Calculated properties

Formula & Symmetry & System & Functional & Result \\
\hline
ZrGe & Pnma & - & r2SCAN & mean linear thermal expansivity at 1000 K 10.1 ppm/°C; mean linear thermal expansivity at 1300 K 10.2 ppm/°C \\
TlBF4 & Pnma & electrons & r2SCAN + spin-orbit coupling & maximum S²σ/τ at 300 K 8.1 ×10¹⁰ W/(m K² s); maximum S²σ/τ at 600 K 22 ×10¹⁰ W/(m K² s); maximum S²σ/τ at 900 K 29 ×10¹⁰ W/(m K² s) \\
Ag4HfTe4 & I-42m, no. 121 & - & r2SCAN+rVV10 & root-mean-square displacement of Ag along one axis at 298 K 0.172 Å; root-mean-square displacement of Hf along one axis at 298 K 0.102 Å; root-mean-square displacement of Te along one axis at 298 K 0.144 Å \\
ordered Hg0.5Zn0.5Te & Pmc21, no. 26 & - & r2SCAN+rVV10 and r2SCAN & elastic tensor component C44 15.1 GPa; elastic tensor component C55 14.8 GPa; elastic tensor component C66 16.1 GPa \\